Calculated properties

PBEsol run on W (space group Im-3m), adsorbed atomic F on the (110) surface, unreconstructed, with the step along [1-11], on the vicinal (5 4 -1) surface with terraces 11.6 Å wide, one F per 8.2 Å of step, with F in the terrace's middle, bonded to 1 W of the terrace (remark: converged only to about 0.04 eV) finished: work function change relative to the clean surface = 0.18 eV
CCSD(T)//ωB97X-D3(BJ) run on the gas-phase dissociative ionization e⁻ + Ni(CO)(PF3) → Ni(PF3)⁺ + CO + 2 e⁻ (remark: not checked against measurements; a large triples correction) finished: thermodynamic threshold (T = 0 K) = 9.47 eV